Calculated properties

crystal  space group  system  functional  remark  result
monoclinic ordered Na0.5Li0.5CuSi2O6  C2/m  -  r²SCAN+U  -  V/N 11.3 A^3/atom
monoclinic Zn4PS2Br  Pc  (230) slab  r2SCAN meta-GGA  perhaps lowered by a distortion  surface energy γ 0.45 J m⁻²
Ti10Hg2PbB16  P3m1  -  DFT (PBEsol)  -  B_0 197 GPa
vasilite (Pd16S7)  -  -  DFT (PBEsol)  -  D_calc 9.11 g/cm^3; decomposition energy (negative if stable) -6 meV/atom; DOS at E_F 0.70 per eV per atom
cubic Ru2Sr2O7  Fd-3m  -  r2SCAN meta-GGA  -  formation enthalpy -1.89 eV/atom
LiMg2AlTe4  I-42m  -  an optimally tuned hybrid with spin-orbit coupling  -  calculated energy gap 3.82 eV
cubic InHfIr2  Fm-3m  (110) slab  DFT (PBEsol)  -  surface energy γ 1.39 J m⁻²
monoclinic Zr5CTe3  C2/m  spin-unpolarized  r2SCAN meta-GGA  -  formation enthalpy -0.82 eV/atom
monoclinic Zn17ScLa17GeSi18  Pm  -  r2SCAN meta-GGA  -  magnetic moment per atom 0.00 Bohr magnetons per atom
orthorhombic Pd2HoSi  Pnma  -  r2SCAN meta-GGA  -  B_0 140 GPa
La3Ni2RuAl3  P-62m  -  r2SCAN meta-GGA  -  B_0 77 GPa
rhombohedral Ir3Ba4O12  R-3m  -  r2SCAN meta-GGA  -  largest atom-resolved magnetic moment 0.82 Bohr magnetons; magnetisation μ_0M 0.00 T; energy of the lowest non-ferromagnetic order relative to the ferromagnetic state -33 meV per magnetic atom